Compound; Space group; System; Method; Remark; H − H(R-3c) [meV per atom]
YAlO3; I4/mcm; at 2 GPa; DFT-PBE; doubtful: it includes the strain energy of another functional's geometry; 20.75